compound	symmetry	system	method	remark	result
cubic Y2O3	Ia-3	F on O's site next to Zr on Y's site, in its lowest form at each charge	DFT-r2SCAN	not checked against measurements	lowest eigenvalue of the elastic dipole tensor in charge state 0 (positive for lattice expansion) -2.9 eV; intermediate principal elastic dipole component, charge 0 (sign convention: positive = expansive) 1.2 eV; largest eigenvalue of the defect force-dipole tensor at charge 0 (positive when the defect expands the lattice) 3.4 eV
wurtzite GaN	P6₃mc	F_N–Fe_Ga complex, lowest-energy configuration for each charge state	DFT-HSE06	not checked against measurements	P_min (q = +2, EF at VBM), lowest principal value of the elastic dipole tensor Pij (P > 0 for expansion) 5.2 eV; elastic dipole P_mid (intermediate eigenvalue, positive for outward expansion of the crystal), charge +2, EF = VBM 11.2 eV; elastic dipole tensor, max. principal value (q = +2, EF at VBM, > 0 for expansion) 11.6 eV